At the LDA level, Rh3Ga (Pmmn) shows an average DOS within approximately ±0.2 eV of the Fermi level of 0.935 states/eV per atom.